Computed values

initially bare Au(100), after adsorbing 5.9 I per nm², 1.34 nm² cell
functional: r²SCAN+rVV10
number of cleaved back bonds in the supercell: 0

OH-terminated α-cristobalite SiO2(101) with 4.9 OH nm⁻² as single silanols, reaction O-H* + SnCl4 → O-SnCl3* + HCl (first ligand exchange), simulation cell of area 1.63 nm²
functional: r²SCAN+rVV10
remark: this method missed its lab check on barriers
transition-state energy above the adsorbed reactants: 0.85 eV
energy of the transition state with respect to the infinitely separated reactants: 0.19 eV
reverse activation barrier Ea,r with respect to the adsorbed products: 0.29 eV
overall barrier for reaction and desorption, taken as the largest uphill energy difference from any earlier to any later state: 0.98 eV

hexagonal La2O3, F_O center, 6-coordinate O site, mean O–La bond length 2.73 Å, spin-only moments 0 μB (charge +1) and 1 μB (charge 0)
functional: r²SCAN
remark: the host also self-traps holes; such values missed their lab check
photoluminescence linewidth at 0 K for recombination of a valence-band hole with the defect in charge state 0: 0.47 eV

Ti2AlN [No. 194], vanadium interstitial
functional: RPBE on r²SCAN geometries
atomic magnetic moment of vanadium: 0.85 Bohr magnetons

EtSH adsorbed on chlorinated α-Al2O3(0001), with 5.1 terminal Cl and 5.1 bridging OH per nm², undissociated, 0.73 molecules/nm²
functional: r²SCAN+rVV10
adsorbate net charge from Bader analysis: 0.08 e
vacuum energy level shift on adsorption: -0.65 eV

S/NiSi(010) (coverage 3.5 atoms nm⁻², clean starting surface, Pnma cell with b shortest), cell area 1.13 nm²
functional: r²SCAN+rVV10
remark: a rebuilt layer, which a real surface needn't reach; the starting surface has a lower form
⟨q_Bader⟩ of added S with 1 Ni and 2 Si neighbours: -1.18 e
mean S-Ni bond length for added S bonded to 1 Ni and 2 Si: 2.431 Å
mean r_S–Si for added S bound to 1 Ni and 2 Si: 2.224 Å

bare GaN (10-10) substrate, O atom (bonded to C; O-C 1.14 Å; one of 2 alike) of intact adsorbed W(CO)6, adsorbate coverage of 1.01 per nm²
functional: PBEsol ΔSCF on r²SCAN+rVV10 geometries
remark: its lab check passed, but had no case like this; at best metastable, as a reacted form is lower; less sure, as electrons probably drifted into a level that the hole pulls down
O 1s core-level binding energy (CLBE, from the surface's pre-adsorption vacuum level, aligned to one measured peak): 539.15 eV

shorted metal-ferroelectric-metal structure of Pca2_1 ZrO2(001) with Ta-terminated TaN(111) as top and bottom electrodes, abrupt monodomain MFM stack, ferroelectric of 8 cation layers, rs-TaN strained to its lattice, P with respect to cubic fluorite
functional: PBEsol with a finer k-mesh on r²SCAN+rVV10 geometries
remark: the same calculation in r2SCAN+rVV10 missed its lab check; an electrode reconstructed; includes any change in the interface's bonding
ΔφBn on switching P from pointing toward the electrode to pointing away from it: -0.70 eV

non-polar orthorhombic (Pbcn) HfO2 with La on 3.12% of the cation sites and H on 1.56% of the anion sites, stress-free, one quasi-random Hf31LaO63H cell
functional: r²SCAN+rVV10
remark: not checked against measurements
minimum pseudocubic lattice parameter: 4.930 Å
intermediate edge length of the pseudocubic cell: 5.210 Å
long-axis lattice parameter of the pseudocubic cell: 5.705 Å

Zn2SnO4 (P4122) doped with 1.5×10^21 cm^-3 Ti on Zn sites (6.25% substitution), periodic supercell, dopant charge state q = 0, site next to 6 O, undoped r2SCAN cell parameters, site point group 2, SOC not included
functional: r²SCAN
remark: the same calculation in HSE06 missed its lab check
computed band-gap change ΔEg for jellium electron doping of the pure host to the same carrier concentration: -0.021 eV
optical band gap widening (undoped host, same electron concentration, jellium background): 1.362 eV
electron optical effective mass (undoped host, same electron concentration, jellium background): 0.469 m₀
bare free-carrier plasmon energy of the impurity-free host with the same number of added electrons in jellium: 2.13 eV

LaF3 (0001) surface, ligand transfer F* + AlH(CH3)2 → H* + AlF(CH3)2, which hands H to a top La atom (originally bonded to 9 F), cell area 1.33 nm²
functional: rev-vdW-DF2//r²SCAN+rVV10
remark: not checked against measurements
binding energy of the reactant on the surface before reaction (negative if bound): -1.53 eV

the reaction (CH3)2NNH2* → CH3N(CH2)NH2* + H* on Ru(0001) precovered with 9.8 NH per nm², 1.02 nm² cell
functional: harmonic transition-state theory on r²SCAN+rVV10//rev-vdW-DF2
remark: the same calculation in rev-vdW-DF2 missed its lab check on clean surfaces' barriers; the layer rearranges into a higher form than its reference, and a lower one may exist; may be too fast, as any rise to the separated fragments isn't counted
base-10 logarithm of the forward reaction rate constant in s⁻¹ at 200 °C: 3.7
base-10 logarithm of the forward reaction rate constant in s⁻¹ at 300 °C: 5.0
base-10 logarithm of the forward reaction rate constant in s⁻¹ at 400 °C: 5.9
decadic logarithm of the reactive sticking coefficient at 300 °C in the absence of blocking by the layer: -5.3

CdTe [No. 216], stretched along [211], otherwise unconstrained
functional: RPBE
remark: not checked against measurements
ε_eng at peak tensile stress: 15.7 %

CuAl2 [I4/mcm], C16 structure, in tension along [100], other stresses relaxed
functional: GGA-PBEsol
true tensile stress at 12.5% strain: 11.8 GPa
true tensile stress at 15% strain: 10.6 GPa

amorphous InGaZnO4, Zn atom (bonded to 4 O; to 3 O without the defect; 3.34 Å from the defect) at an O vacancy (charge +2; the missing O was bonded to 4 Zn; nearest metals Zn at 2.3 Å, Zn at 2.4 Å, Zn at 2.4 Å, Zn at 3.3 Å and Zn at 3.4 Å)
functional: r²SCAN
remark: such values missed their lab check; a learned potential made the glass
⁶⁷Zn quadrupolar coupling constant C_Q: -32.5 MHz
electric field gradient asymmetry parameter: 0.80

cassiterite (SnO2), Zn_Sn center, charge -1, spin 1/2, about Cs symmetry, nucleus: Zn with 6 O at 2.01 to 2.28 Å, part of the defect, 2.28 Å from the atom with the most spin
functional: HSE
remark: the isotropic part lacks core polarization
smallest-magnitude principal value of the ⁶⁷Zn hyperfine tensor: -4.22 MHz
principal component of A(⁶⁷Zn) with the second-largest absolute value: -4.52 MHz
⁶⁷Zn A-tensor principal value (largest by magnitude): -4.96 MHz